Calculations on a single Ru adatom on Cu(100) with Sb in a quarter of its top layer with RPBE (remark: not checked against measurements; the search for paths was incomplete; a lower route may have been missed; the adatom is metastable, as it's lower once it enters or rearranges the surface; it may sink or react before it hops; the added element's arrangement is assumed) yield an Ea (exchange mechanism, adatom with surface atom) of 0.102 eV. With RPBE, we obtain for an isolated Co adatom on Al(111) whose top layer contains Pd at a fraction of 1/4 (remark: not checked against measurements; the adatom is metastable, as it's lower once it enters or rearranges the surface; functionals disagree on its spin; the added element's arrangement is assumed) an Ea (exchange mechanism, adatom with surface atom) of 0.557 eV. Calculations on an isolated Co adatom on Ta(110) whose top layer contains Pt at a fraction of 1/4 with r²SCAN+rVV10 (remark: not checked against measurements; the added element's arrangement is assumed) yield an Ea (exchange mechanism, adatom with surface atom) of 0.991 eV.